Within RPBE//rev-vdW-DF2, the reaction Ru(acac)3* → Ru(acac)2* + acac* on Ru(0001) precovered with 1.3 acac per nm² (1.59 nm² cell, acac: acetylacetonate) (remark: the barrier may be too high, as the path starts above the reactants' lowest state; DFT didn't follow the whole path; the clean surface's value is doubtful) is found to have an energy of the transition state less that on the clean surface, both relative to the gas of 1.67 eV.

one Cl atom replacing one O atom in amorphous In-Ga oxide (In:Ga atomic ratio 3:1) (4-fold O site, pre-defect distances 1.84/1.98 Å to Ga and 2.24/2.43 Å to In) was studied in DD-PBE0 (remark: a learned potential made the glass; not checked against measurements; one site in one model; includes a lasting rearrangement of the glass), where its reaction energy of filling the O vacancy (negative if favourable) (from ½Cl2, charge 0 when empty and +1 when filled, Fermi level at the conduction band minimum) equals -1.67 eV and its reaction energy of filling the O vacancy (negative if favourable) (from ½Cl2, charge +2 when empty and +1 when filled, Fermi level at the conduction band minimum) equals -1.26 eV.

The reaction N-H* + HfCl4 → N-HfCl3* + HCl at a full inhibitor layer of 2,2,6,6-tetramethyl-3,5-heptanedione (enol) (bound by Hthd + NH2* → C11H19O2* + NH3; 1.7 per nm²) on a-Si<sub>3</sub>N<sub>4</sub> with 4.3 NH<sub>2</sub>/nm² and 4.3 NH/nm² (1.16 nm² slab cell, gas phase at 10 Pa) was studied in transition-state theory on HSE06-D3(BJ)//r2SCAN+rVV10 (remark: not checked against measurements; a higher saddle may lie on the way; its edge-sharing tetrahedra may be unusually reactive; one patch of a glass that a learned potential made; the slab has a lower form; with estimated vibrations), where its log10 of the net rate per site in s⁻¹, ignoring competing reactions (150 °C) equals -26.4, its log10 of the net rate per site in s⁻¹, ignoring competing reactions (250 °C) equals -21.7 and its log10 of the net rate per site in s⁻¹, ignoring competing reactions (350 °C) equals -18.5.

Within PBEsol on HSE06 geometries, C<sub>O</sub>–H<sub>i</sub> in monoclinic hafnium dioxide (charge 0, spin 1/2, on the O site with 3 Hf at a mean 2.08 Å, about C1 symmetry, nucleus: O with 4 Hf at 2.16 to 2.28 Å, 2.88 Å from the atom with the most spin) (remark: this charge is never the stable one) is found to have an isotropic ¹⁷O hyperfine coupling a of -9.03 MHz, an axial ¹⁷O hyperfine coupling b (A∥ = a + 2b) of -3.78 MHz and a net spin on the atom (in its Voronoi cell) of 0.026 electrons.

Within hybrid DFT (HSE06), wurtzite Al0.67Sc0.33N with In on 8.33% of the cation sites (stress-free, one quasi-random Al28Sc16In4N48 cell, single domain) (remark: not checked against measurements) is found to have an elastic constant C11 of 299 GPa, an elastic constant C12 of 145 GPa, an elastic constant C13 of 129 GPa, an elastic constant C33 of 212 GPa and an elastic constant C44 of 96 GPa.

the gas-phase dissociation GaMe2Ph⁺ → GaMePh + CH3⁺ was studied in ωB97M-V//ωB97X-D3(BJ) (remark: not checked against measurements), where its dissociation energy at 0 K equals 4.52 eV.

Within rev-vdW-DF2//r2SCAN+rVV10, AlHMe2 adsorbed on fluorinated α-Al2O3(0001), with 15.3 bridging F per nm² (molecular adsorption, coverage 0.73 nm⁻²) (remark: not checked against measurements; counts from the monomer, though the vapour can be largely dimers) is found to have an adsorption energy (negative if bound) of -0.32 eV.

Within DFT (r2SCAN), Li<sub>Zn</sub>–N<sub>O</sub> in InGaZnO<sub>4</sub> (indium gallium zinc oxide) (space group #10) (Ga and Zn ordered in rows, charge +3, C1 symmetry, local vibrational mode: the 3rd highest of 3 found about its light atoms, mainly a stretch of O-Li) (remark: further local modes may be missing; may lie within the host's longitudinal optical band) is found to have a share of the mode's kinetic energy (on the defect's Li) of 0.51, a share of the mode's kinetic energy (on an O 1.76 Å from the defect's Li) of 0.24, a share of the mode's kinetic energy (on a nearby O) of 0.10 and a share of the mode's kinetic energy (on an O 1.40 Å from the defect's N) of 0.02.

The Gd<sub>Zr</sub> defect in ZrO<sub>2</sub> (zirconium oxide) (space group #29) (each chemical potential set to the energy per atom of the pure element) was studied in r2SCAN with HSE06 band edges (remark: the guest's 4f shell is frozen; not checked against measurements), where its formation energy with Fermi level in mid gap equals 0.98 eV and its most stable charge with Fermi level in mid gap equals -1 e.

The reaction O-[C6H11]* + MoO2Cl2 → O-MoOCl2(O[C6H11])* at a full inhibitor layer of 3-hexyne (bound by hexyne + H* → C6H11*; 2.7 per nm²) on amorphous MoO<sub>3</sub>, OH coverage 4.1 nm⁻² (native MoOx model) (A = 1.46 nm² per cell) was studied in r2SCAN+rVV10 (remark: one patch of a glass that a learned potential made), where its Bader charge of the reacting C atom at the transition state equals 0.80 e and its Bader charge of the reacting Mo atom at the transition state equals 2.58 e.

Within r2SCAN-D4//ωB97X-D3(BJ), the electron-induced dipolar dissociation of gaseous GeF<sub>2</sub>Cl into Cl⁻ and GeF<sub>2</sub>⁺ (remark: not checked against measurements) is found to have a thermochemical threshold energy at 0 K of 9.66 eV.

The etch step (*NH)3SiF + H2O(g) → (*NH)2SiF(OH) + *NH2 (H2O breaking the Si-N back bond; NH in place of three of the site's O neighbours) on α-cristobalite SiO2(101) with 4.9 single silanols per nm² (1.63 nm² cell) was studied in r2SCAN+rVV10, where its Bader charge of the reacting Si atom at the transition state equals 3.27 e, its Bader charge of the reacting N atom at the transition state equals -1.87 e, its Bader charge of the reacting O atom at the transition state equals -1.30 e and its Bader charge of the reacting H atom at the transition state equals 0.57 e.